Simulation summary

Crystal & Symmetry & System & Functional & Result \\
\hline
CuZr & Cm & -1% biaxial strain in the (001) plane & DFT-r2SCAN & longest distance from Zr to its first shell of neighbours 3.329 Å; strain normal to the (001) plane 1.173 % \\
orthorhombic InLiNiZr2 & Cmmm & biaxial ε_∥ = +1%, (001) plane & DFT-PBE & longest distance from Zr to its first shell of neighbours 3.527 Å; strain normal to the (001) plane -1.035 % \\
PbZrO3 & Amm2 & - & DFT-PBE & longest distance from Zr to its first shell of neighbours 2.241 Å \\
orthorhombic NbRu3Si3Zr2 & Amm2 & uniaxially strained by -3% along [010] & DFT-PBEsol & longest distance from Zr to its first shell of neighbours 3.067 Å; mean transverse strain 1.058 % \\
monoclinic N2OTiZr & Cm & uniaxially strained by +1.6% along [100] & DFT-PBEsol & longest distance from Zr to its first shell of neighbours 2.545 Å; mean transverse strain -0.578 % \\
orthorhombic O6Pb2TiZr & Pmm2 & biaxial ε_∥ = +0.5%, (010) plane & DFT-PBEsol & longest distance from Zr to its first shell of neighbours 2.316 Å; strain normal to the (010) plane -0.345 % \\
HfZrN & Cmmm & -3.6% biaxial strain in the (100) plane & DFT-PBE & longest distance from Zr to its first shell of neighbours 2.191 Å; strain normal to the (100) plane 2.207 % \\
Hf2ZrNbO8 & Amm2 & +0.75% uniaxial strain along [100] & DFT-PBEsol & longest distance from Zr to its first shell of neighbours 2.345 Å; mean transverse strain -0.254 % \\
orthorhombic O3SrZr & Pnma & uniaxially strained by -1.5% along [010] & DFT-PBEsol & longest distance from Zr to its first shell of neighbours 2.103 Å; mean transverse strain 0.366 % \\
monoclinic CaCu2S4Zr & Pc & biaxial ε_∥ = +2.4%, (100) plane & DFT-PBEsol & longest distance from Zr to its first shell of neighbours 2.958 Å; strain normal to the (100) plane -2.287 % \\